DFT results

compound & symmetry & theory & result & experiment \\
\hline
Pb3ZnSSe3 & Amm2 & DFT-PBEsol & G_VRH 17.57 GPa; Hill-averaged Young's modulus 46.17 GPa; highest Γ-point phonon frequency of the simulation cell 234.1 1/cm; isotropic Poisson ratio (VRH) 0.314; longitudinal wave speed c_L in a polycrystal 2.956 km s⁻¹; aggregate shear-wave velocity V_S 1.539 km s⁻¹ & - \\
Ti5Ni3 & Im-3m & EAM (force field) & G_VRH 34.48 GPa; Hill-averaged Young's modulus 94.41 GPa; elastic tensor component C11 128.4 GPa; elastic tensor component C12 116.0 GPa; elastic tensor component C44 87.38 GPa; isotropic Poisson ratio (VRH) 0.369 & - \\
Sr2Mg3CdSb2Bi2 & Cm & PET-OMat-S (machine-learned potential) & G_VRH 20.04 GPa; Hill-averaged Young's modulus 50.49 GPa; highest Γ-point phonon frequency of the simulation cell 241.2 1/cm; ΔE_mix vs. P3m1 SrMg2SbBi and P3m1 SrCd2SbBi -2.505 meV/atom; isotropic Poisson ratio (VRH) 0.260; longitudinal wave speed c_L in a polycrystal 3.405 km s⁻¹ & - \\
potassium niobate & Pm-3m & DFT-PBEsol & G_VRH 120.4 GPa; Hill-averaged Young's modulus 298.1 GPa; elastic tensor component C11 415.4 GPa; elastic tensor component C12 76.63 GPa; elastic tensor component C44 95.58 GPa; isotropic Poisson ratio (VRH) 0.238 & C11 255 GPa (cubic perovskite), C12 80 GPa (cubic, high-temperature cubic phase), C44 90 GPa (cubic perovskite) \\
Pt4Au4MgAg7 & R3m & EAM (force field) & G_VRH 38.13 GPa; Hill-averaged Young's modulus 105.2 GPa; highest Γ-point phonon frequency of the simulation cell 366.4 1/cm; isotropic Poisson ratio (VRH) 0.380; longitudinal wave speed c_L in a polycrystal 3.622 km s⁻¹; aggregate shear-wave velocity V_S 1.596 km s⁻¹ & - \\
Mg3La4Sc & P4/mmm & PET-OMat-S (machine-learned potential) & G_VRH 15.95 GPa; Hill-averaged Young's modulus 41.14 GPa; elastic tensor component C11 41.93 GPa; elastic tensor component C12 26.80 GPa; elastic tensor component C13 29.54 GPa; elastic tensor component C33 38.03 GPa & - \\
TaNbSn & I4mm & PET-MAD-S 1.6 (machine-learned potential) & G_VRH 72.96 GPa; Hill-averaged Young's modulus 189.9 GPa; elastic tensor component C11 225.3 GPa; elastic tensor component C12 131.5 GPa; elastic tensor component C13 113.9 GPa; elastic tensor component C33 267.2 GPa & - \\
WMo2NbC4 & Imm2 & MACE-MPA-0 (machine-learned potential) & G_VRH 152.0 GPa; Hill-averaged Young's modulus 404.1 GPa; highest Γ-point phonon frequency of the simulation cell 590.2 1/cm; isotropic Poisson ratio (VRH) 0.329; longitudinal wave speed c_L in a polycrystal 7.697 km s⁻¹; aggregate shear-wave velocity V_S 3.882 km s⁻¹ & - \\
V4InC2As & P-6m2 & PET-OMat-S (machine-learned potential) & G_VRH 106.3 GPa; Hill-averaged Young's modulus 261.2 GPa; elastic tensor component C11 283.8 GPa; elastic tensor component C12 88.01 GPa; elastic tensor component C13 101.7 GPa; elastic tensor component C33 295.8 GPa & - \\
Hf2CrN3 & I4/mmm & PET-OMat-S (machine-learned potential) & G_VRH 130.4 GPa; Hill-averaged Young's modulus 330.7 GPa; elastic tensor component C11 441.0 GPa; elastic tensor component C12 160.6 GPa; elastic tensor component C13 132.5 GPa; elastic tensor component C33 408.3 GPa & - \\
Zr3FeN & Cmcm & PET-OMat-S (machine-learned potential) & G_VRH 64.64 GPa; Hill-averaged Young's modulus 169.2 GPa; isotropic Poisson ratio (VRH) 0.309; longitudinal wave speed c_L in a polycrystal 5.750 km s⁻¹; aggregate shear-wave velocity V_S 3.025 km s⁻¹; Debye temperature from elastic constants 398.4 K & - \\
half-Heusler ZrNiGe & F-43m & PBE0 & G_VRH 92.23 GPa; Hill-averaged Young's modulus 230.5 GPa; elastic tensor component C11 274.3 GPa; elastic tensor component C12 93.15 GPa; elastic tensor component C44 93.37 GPa; isotropic Poisson ratio (VRH) 0.250 & - \\
Cs2AcYTe4 & Imm2 & MACE-MPA-0 (machine-learned potential) & G_VRH 14.08 GPa; Hill-averaged Young's modulus 35.44 GPa; highest Γ-point phonon frequency of the simulation cell 161.0 1/cm; ΔE_mix vs. P63/mmc CsAcTe2 and P63/mmc CsYTe2 14.21 meV/atom; isotropic Poisson ratio (VRH) 0.259; longitudinal wave speed c_L in a polycrystal 2.881 km s⁻¹ & - \\
SrCaSi & P4/nmm & DFT-PBEsol & G_VRH 20.55 GPa; Hill-averaged Young's modulus 51.48 GPa; elastic tensor component C11 67.91 GPa; elastic tensor component C12 5.00 GPa; elastic tensor component C13 26.36 GPa; elastic tensor component C33 63.70 GPa & - \\
In5Ga2PSb6 & R3m & SevenNet-l3i5+D3(BJ) (machine-learned potential) & G_VRH 14.39 GPa; Hill-averaged Young's modulus 38.40 GPa; elastic tensor component C11 59.19 GPa; elastic tensor component C12 29.12 GPa; elastic tensor component C13 25.94 GPa; elastic tensor component C33 66.94 GPa & - \\
Sn2STe & Pmc2_1 & PET-MAD-S 1.6 (machine-learned potential) & G_VRH 12.56 GPa; Hill-averaged Young's modulus 31.78 GPa; isotropic Poisson ratio (VRH) 0.265; longitudinal wave speed c_L in a polycrystal 2.670 km s⁻¹; aggregate shear-wave velocity V_S 1.510 km s⁻¹; Debye temperature from elastic constants 161.0 K & - \\